According to r2SCAN+U, MgCrP4O12 (C2/c, No. 15) has a magnitude of C_Q(Cr) of 26.0 MHz and a highest zero-field quadrupole resonance frequency of the Cr nuclei of 13.1 MHz.
At the r²SCAN level, Sr2Au3Ga4Ge (P-4m2) shows a magnitude of C_Q(Ge) of 55.9 MHz and a highest zero-field quadrupole resonance frequency of the Ge nuclei of 9.31 MHz.